Calculated properties

r²SCAN+rVV10 gives Ba2PoTe4 (space group C2/m) a magnetization M of 0.00 Bohr magnetons per atom.
a test of r²SCAN+U+rVV10's magnetic order (no splitting calculated) predicts that TiCl3 (titanium trichloride) (space group No. 15) has a mean AM spin splitting at the HSE06 level of 0.000 eV.